DFT results

SevenNet-l3i5 (machine-learned potential) predicts that Li₃CoO₄ in Cmmm (remark: not the ground state) has a GH of 26.01 GPa, a Hill-averaged Young's modulus of 70.30 GPa, a VRH Poisson's ratio of 0.351, a longitudinal wave velocity of the polycrystalline aggregate of 5.629 km/s, a vt (polycrystal) of 2.695 km/s and an elastic Debye temperature θD of 445.1 K.